At the DD-RSH-CAM level, Y on Hf's site in HfO2 (space group P42/nmc) (remark: this charge state isn't settled) shows a d_min(Y–O), q = +1 of 2.17 Å, a magnitude of the Y displacement from its lattice site for defect charge +1 of 0.08 Å, a d_min(Y–O), q = -1 of 2.22 Å and a magnitude of the Y displacement from its lattice site for defect charge -1 of 0.01 Å.